Computed values

## a-SiO$_{2}$ surface, OH coverage 4.1 nm⁻², etch step (*O)3Si(OH) + HF(g) + HF(g) → (*O)2SiF(OH) + *OH + HF(g) (HF breaking the Si-O back bond, with a second HF as the proton's relay), at a site where one Si atom starts bonded to O at 1.60, O at 1.63, O at 1.64, O at 1.64 Å, 1.45 nm² cell
ωB97M-V//r2SCAN+rVV10 results
remark: not checked against measurements; one patch of a glass that a learned potential made; one site of one small amorphous model; the surface is metastable, as it has a lower form
coadsorption energy of the two molecules before reaction (negative = bound): -0.92 eV
energy of the separated products relative to the separated reactants: -0.99 eV
minimum ΔE$_{rxn}$ over the sites sampled (separated reactants → separated products): -1.64 eV
energy of the adsorbed product state with respect to the separated reactants: -1.22 eV